Computed values

We ran PBEsol on SnPd₂Te₃Se₃ in No. 8 and found that its unit-cell parameter a is 12.29 Å, its lattice parameter b is 3.982 Å and its lattice parameter c is 8.587 Å.
When the (110) facet of MoV₂Ti in No. 216 (4.3 Å film) is calculated with LDA, the work function is 4.78 eV.
We ran PBEsol on a substitutional Ga impurity at the Sn site in SnH₂F₂ in No. 4 (1 in 6) (remark: doubtful: differences from other cells or methods may come from unequal k-meshes, smearings or other settings) and found that its largest atomic spin magnetic moment is 0.415 μ_B.
We ran PBEsol on Fe7Co2 in P-3m1 (remark: without LO-TO splitting) and found that its highest Γ-point phonon frequency is 303 cm-1.
When a substitutional Bi impurity at the Te site (next to 1 Au and 2 Ga) in Ga₅AuTe₈ in No. 111 (6.25% Bi) is calculated with HSE06, the computed ε(lowest unoccupied) − ε(highest occupied) is 0.000 eV.
We ran N12 on the (001) facet of Pt₃Hf₂ in No. 139 (7.3 Å film) (remark: doubtful) and found that its work function is 4.82 eV.
We ran PBEsol on AuInBaGe₂ in No. 107 and found that its near-Fermi-level density of states (DOS, window half-width ≈ 0.4 eV) is 0.357 states/eV per atom.
When Pb2CdSeTe2 in P-3m1 is calculated with HSE06, the computed max. energy gap near E_F is 0.611 eV and the computed ε(lowest unoccupied) − ε(highest occupied) is 0.611 eV.